Calculated properties

Within r2SCAN+rVV10, one Xe atom in SiO₂ (amorphous, low density) (guest in the most stable position of one cell, its centre 3.72 Å from the nearest atom of the empty glass, nearest guest–host pair Xe–O at 3.74 Å) (remark: not checked against measurements; the glass is a bond-switching model) is found to have an incorporation energy E_inc (free-gas reference, negative means bound) of -0.35 eV and a ZPE correction to E_sol of 0.00 eV.